DFT results

| Formula | Space group | Case | Functional | Remark | Electron work function [eV] |
|---|---|---|---|---|---|
| tetragonal zirconium silicon sulfide | P4/nmm, no. 129 | (100) facet, 16.0 Å film | HSE06 | - | 4.54 |
| orthorhombic Au-Ag-Sn compound Au2AgSn | Cmcm, no. 63 | (001) facet, 4.9 Å film | optB88-vdW | - | 4.79 |
| ScAu2 | I4/mmm | (001) surface, 13.2 Å film | PBE | - | 4.78 |
| gallium(II) selenide | - | As substitutional on Se (As_Se) in a sheet, 25% As | r2SCAN | doubtful | 5.35 |
| trigonal tantalum niobium carbide (Ta2NbC3) | P-3m1, no. 164 | (10-10) facet, 8.1 Å film | PBE | - | 4.31 |
| rhombohedral Li-Zn-Sn compound Li3ZnSn | R3m, no. 160 | (11-20) facet, 4.6 Å film | PBEsol | - | 3.21 |
| trigonal Nb-Mo compound NbMo2 | P-3m1, no. 164 | (10-10) facet, 7.9 Å film | PBEsol | doubtful: the cells may differ in a second way, such as a distortion that only some of them made, so their differences needn't come from the stated change | 4.28 |
| tetragonal silver monoxide | - | (001) facet, 6.9 Å film | LAK | - | 4.55 |